Simulation summary

[DFT-LDA] CuInP2S6-type monolayer of CuGaP2S6 in its polar form, the polar form is taken with its dipole pointing up, doped by two symmetric gates, carriers at 300 K, atoms held fixed (remark: not checked against measurements; rough if the carriers fill a light pocket): Fermi-level offset E_F − E_v at a p-type sheet carrier concentration of 10×10¹³ cm⁻² = -97 meV, Fermi-level offset E_F − E_v at a p-type sheet carrier concentration of 3×10¹³ cm⁻² = -23 meV, Fermi-level offset E_F − E_v at a p-type sheet carrier concentration of 1×10¹³ cm⁻² = 18 meV, Fermi level relative to the conduction band minimum at an electron density of 1×10¹³ cm⁻² = 78 meV, Fermi level relative to the conduction band minimum at an electron density of 3×10¹³ cm⁻² = 199 meV